DFT results

Calculations on ordered MoSe$_{1.5}$Te$_{0.5}$ (space group P3m1, No. 156) (biaxial ε$_{∥}$ = -0.5%, (0001) plane) with DFT (LDA) yield an orientationally averaged effective hole mass (harmonic average) of 1.076 mₑ.
With LDA (VWN), we obtain for C11b Cr2Al (space group I4/mmm) (+2% uniaxial strain along [110]) a density of electronic states g(E) within roughly 0.2 eV on either side of the Fermi level of 0.886 states/eV per atom and a ⟨v$_{F}$⟩ of 2.607 10⁵ m/s.